Calculations on a neutral W vacancy in NbWSe3Te (P3m1) (24-atom cell, from the pure elements) with r2SCAN+D3(BJ)-ATM (remark: doubtful: it includes the strain energy of another functional's geometry) yield a formation energy of 4.7 eV.
With GGA-PBEsol, we obtain for a neutral Al-on-As antisite defect in Al$_2$AsP (P$\bar{4}$m2) (32-atom cell) (remark: doubtful: the moment doesn't fit the electron count, so bands are partly filled on this k-mesh) a net spin moment of the cell of 1.704 μB and a largest spin moment on one atom of 0.216 μB.
With PBE+D3(BJ), we obtain for AuInTe2 (R3m) a density of states within about 0.4 eV of the Fermi level of 0.217 states/eV per atom.
With GGA-PBEsol, we obtain for neutral interstitial Cu in aluminum orthophosphate (AlPO$_4$) (I$\bar{4}$) (under -1.5% of biaxial strain in the (001) plane, 48-atom cell, from the pure elements) a formation energy of 4.1 eV.
With GGA-PBE, we obtain for a freestanding sheet of Sb$_4$Se$_3$S$_3$ an ionization energy of 5.3 eV.
Calculations on the (100) surface of Ru5Ni (Pmn21) (8.1 Å film) with rVV10 (remark: doubtful: it includes the strain energy of another functional's geometry) yield a surface energy of 3.3 J/m².
Calculations on WMoS$_4$ (Cm) with LDA yield a volume of 17 Å³ per atom.
Calculations on a sheet of BiAsSeTe2 with LDA (remark: doubtful) yield an electron affinity of 4.9 eV.